PBEsol predicts that interstitial C at the asymmetric 52.2° grain boundary (3 -4 0)/(2 -11 10) (Σ75) in bcc Mo (site ranked 26 of 140 from the most stable by a learned potential, 0.67 solute atoms per nm²) (remark: not checked against measurements) has a segregation energy from its most stable site in bulk Mo (negative if bound) of -1.53 eV.